DFT results

A surface Si atom (bonded to 3 Si, and to Si of the adsorbate; 0.4 Å below the adsorbate-free surface's top heavy atom) beside reacted SiH2(NEt2)2 (split into C4H12NSi (on Si) and C4H10N (on Si)) on bare (100)-oriented silicon surface with asymmetric dimers in a primitive (2×2) pattern (surface coverage 0.42 nm⁻²) was studied in HSE06 ΔSCF on r²SCAN+rVV10 geometries (remark: its lab check passed, but had no case like this; other products may be lower), where its E_B(Si 2p3/2) (adsorbate-free surface E_vac = 0, calibrated to one experimental line) equals 104.43 eV and its Si 2p3/2 binding energy shift relative to the substrate peak equals 0.13 eV. A surface Si atom (bonded to 3 N, and to O of the adsorbate; 1.8 Å below the adsorbate-free surface's top heavy atom) beside reacted O3 (split into H2NO (with NH2 from the slab, with no bond to the surface) and O2 (on Si)) on (10-10)-oriented β-Si3N4 with surface concentrations of 4.5 × 10¹⁴ NH2/cm² and 4.5 × 10¹⁴ NH/cm² (surface coverage 0.76 nm⁻²) was studied in r²SCAN ΔSCF on r²SCAN+rVV10 geometries (remark: its lab check passed, but had no case like this; other products may be lower), where its E_B(Si 2p3/2) (adsorbate-free surface E_vac = 0, calibrated to one experimental line) equals 105.85 eV, its Si 2p3/2 binding energy shift relative to the substrate peak equals 0.28 eV, its initial-state contribution to the Si 2p3/2 core-level shift relative to the substrate peak equals 0.26 eV and its Si 2p3/2 final-state shift vs. the substrate line equals 0.02 eV. A surface Si atom (bonded to 3 Co and 3 Si, and to C of the adsorbate; level with the adsorbate-free surface's top heavy atom; one of 2 alike) beside reacted InMe3 (split into CH3In (on Co and Si), CH3 (on Co and Si) and CH3 (on Si)) on bare CoSi2(111), ending in a Si-Co-Si trilayer (coverage 0.91 per nm²) was studied in r²SCAN ΔSCF on r²SCAN+rVV10 geometries (remark: its lab check passed, but had no case like this; other products may be lower), where its E_B(Si 2p3/2) (E_F = 0, calibrated to one experimental line) equals 99.07 eV, its Si 2p3/2 binding energy shift relative to the substrate peak equals -0.32 eV, its initial-state contribution to the Si 2p3/2 core-level shift relative to the substrate peak equals -0.34 eV and its Si 2p3/2 final-state shift vs. the substrate line equals 0.02 eV. A surface Si atom (bonded to 3 Ge, and to C of the adsorbate; 0.4 Å below the adsorbate-free surface's top heavy atom) beside reacted InMe3 (split into CH3In (on Ge and Si), CH3 (on Ge) and CH3 (on Si)) on clean, dimerized Si0.5Ge0.5(100) with p(2x2) dimer buckling (surface coverage 0.82 nm⁻²) was studied in HSE06 ΔSCF on r²SCAN+rVV10 geometries (remark: its lab check passed, but had no case like this; one random arrangement of the alloy; other products may be lower), where its E_B(Si 2p3/2) (adsorbate-free surface E_vac = 0, calibrated to one experimental line) equals 104.35 eV and its Si 2p3/2 binding energy shift relative to the substrate peak equals 0.12 eV. Within PBEsol ΔSCF on r²SCAN+rVV10 geometries, a surface Si atom (bonded to 4 Ni and Si, and to Br of the adsorbate; 0.1 Å above the adsorbate-free surface's top heavy atom; one of 2 alike) beside reacted TiBr4 (split into Br3Ti (on Ni and Si) and Br (on Si)) on bare NiSi(010), in the setting Pnma, whose b is the shortest axis (coverage 0.89 per nm²) (remark: its lab check passed, but had no case like this; the thin slab distorts; the surface is metastable, as it has a lower form; other products may be lower) is found to have an E_B(Si 2p3/2) (E_F = 0, calibrated to one experimental line) of 99.99 eV and a Si 2p3/2 binding energy shift relative to the substrate peak of 0.22 eV. A Si atom (bonded to 4 F, and to O of the surface) of intact adsorbed SiF4 on bare m-HfO2(-111) surface (surface coverage 0.76 nm⁻²) was studied in HSE06 ΔSCF on r²SCAN+rVV10 geometries (remark: its lab check passed, but had no case like this; at best metastable, as a reacted form is lower), where its E_B(Si 2p3/2) (adsorbate-free surface E_vac = 0, calibrated to one experimental line) equals 109.00 eV. A Si atom (in a molecule with no bond to the surface; bonded to N and 3 C) of intact adsorbed SiMe3(NMe2) on hydroxylated (0001) surface of α-Al2O3 with a bridging OH density of 15.3 nm⁻² (surface coverage 0.73 nm⁻²) was studied in PBEsol ΔSCF on r²SCAN+rVV10 geometries (remark: its lab check passed, but had no case like this), where its E_B(Si 2p3/2) (adsorbate-free surface E_vac = 0, calibrated to one experimental line) equals 105.24 eV.